Within r2SCAN, I replacing Te (site 3 of 3) in CdSeTe3Zn3 (space group R3m) (1/12 substitution) is found to have a substitutional energy of 1.4 eV.

The (010) surface plane of Ag5Cu4 (space group Fmmm) (6.1 Å thick layer) was studied in PBEsol, where its surface energy per unit area equals 1.3 J m⁻².